## orthorhombic Hf3VO8 (space group Amm2, No. 38)
DFT-PBE results
formation energy from the elements: -3.13 eV atom⁻¹

## trigonal GeSnSe4 (space group P-3m1, No. 164)
DFT (LDA) results
remark: doubtful: it includes the strain energy of another functional's geometry
formation energy from the elements: -0.21 eV atom⁻¹

## cubic KNaSe (space group F-43m, No. 216)
PBE+D3(BJ)+SOC results
formation energy from the elements: -1.14 eV atom⁻¹

## orthorhombic MoGa4 (space group Immm, No. 71)
RPBE results
remark: doubtful: it includes the strain energy of another functional's geometry
formation energy from the elements: 0.15 eV atom⁻¹

## hexagonal ZrRu6Si6 (space group P6/mmm, No. 191)
DFT-r2SCAN results
formation energy from the elements: -0.44 eV atom⁻¹

## tetragonal Fe2Co3 (space group I4/mmm, No. 139)
DFT-PBE results
formation energy from the elements: -0.04 eV atom⁻¹

## cubic perovskite CsCdF3 (space group Pm-3m)
DFT-PBEsol results
formation energy from the elements: -2.44 eV atom⁻¹

## TaNb2AsP2 (space group Cm)
DFT-PBE results
formation energy from the elements: -0.88 eV atom⁻¹

## trigonal Pt6GeSi2 (space group P31m, No. 157)
MACE-MPA-0 (machine-learned potential) results
formation energy from the elements: -0.51 eV atom⁻¹

## tetragonal Sc2CdS4 (space group I-42d, No. 122)
PET-OMAD-S (machine-learned potential) results
formation energy from the elements: -1.52 eV atom⁻¹

## Fe2Ni (space group P-3m1)
DFT-r2SCAN results
remark: doubtful: it includes the strain energy of another functional's geometry
formation energy from the elements: 0.04 eV atom⁻¹

## K3Ta2NbO9 (space group P4/mmm)
DFT-PBEsol results
formation energy from the elements: -2.68 eV atom⁻¹

## rhombohedral MnFeCo3Ni3 (space group R-3m, No. 166)
DFT (LDA) results
remark: doubtful: it includes the strain energy of another functional's geometry
formation energy from the elements: 0.02 eV atom⁻¹

## orthorhombic PtNi3 (space group Pmmm, No. 47)
DFT (LDA) results
formation energy from the elements: -0.02 eV atom⁻¹

## NbMoSe4, 2D slab
DFT-r2SCAN results
remark: doubtful: it includes the strain energy of another functional's geometry
formation energy from the elements: -0.83 eV atom⁻¹

## monoclinic GST-225 (space group Cm, No. 8)
PET-OMat-S (machine-learned potential) results
formation energy from the elements: -0.08 eV atom⁻¹
experiment: Ge2Sb2Te5 (layered tetradymite-like, P-3m1): formation enthalpy = -96.16 kJ/mol (298 K, silver-saturated, extrapolated from 455-505 K, EMF of galvanic cells)

## tetragonal Pb2SnRuO6 (space group P4/mmm, No. 123)
SevenNet-0 (machine-learned potential) results
formation energy from the elements: -1.16 eV atom⁻¹

## ScAlO3 (space group R32)
DFT-PBE results
remark: doubtful: it includes the strain energy of another functional's geometry
formation energy from the elements: -3.16 eV atom⁻¹

## orthorhombic InCuO (space group Pma2, No. 28)
rVV10 results
formation energy from the elements: -0.60 eV atom⁻¹

## CuGe2HfO5 (space group P3m1)
DFT-PBE results
remark: doubtful: it includes the strain energy of another functional's geometry
formation energy from the elements: -1.54 eV atom⁻¹

## SrCa3CrO6 (space group C2/c)
PBE+U results
formation energy from the elements: -2.92 eV atom⁻¹

## tetragonal NaAgO (space group I4/mmm, No. 139), I4/mmm before relaxation
DFT-r2SCAN results
formation energy from the elements: -0.94 eV atom⁻¹

## W3MoO12 (space group P4mm)
DFT-PBE results
formation energy from the elements: -2.11 eV atom⁻¹

## cubic YHg (space group Fm-3m, No. 225)
WC results
formation energy from the elements: -0.34 eV atom⁻¹

## monoclinic Ge3Si3N8 (space group C2, No. 5)
DFT (LDA) results
remark: doubtful: it includes the strain energy of another functional's geometry
formation energy from the elements: -0.96 eV atom⁻¹

## tetragonal MoCrNi2 (space group P4/mmm, No. 123)
DFT-PBE results
remark: doubtful
formation energy from the elements: 0.07 eV atom⁻¹

## rhombohedral Hf2Zr2N3 (space group R3m, No. 160)
DFT-r2SCAN results
remark: doubtful: it includes the strain energy of another functional's geometry
formation energy from the elements: -1.72 eV atom⁻¹

## In4S3Se3 (space group P2/m)
DFT (LDA) results
formation energy from the elements: -0.57 eV atom⁻¹

## 10H-silicon carbide (space group P3m1, No. 156)
PET-OMAD-S (machine-learned potential) results
formation energy from the elements: -0.27 eV atom⁻¹
experiment: SiC (β, cubic, F-43m): formation enthalpy = -65 kJ/mol, or -0.337 eV/atom (298 K)

## cubic KBaTiNbO6 (space group F-43m, No. 216)
DFT-PBEsol results
formation energy from the elements: -2.95 eV atom⁻¹

## orthorhombic Pd2RuPtSi8 (space group Pmm2, No. 25)
revPBE results
remark: doubtful: it includes the strain energy of another functional's geometry
formation energy from the elements: -0.26 eV atom⁻¹

## BiTaO4 (space group I41/a)
PW91 results
formation energy from the elements: -2.26 eV atom⁻¹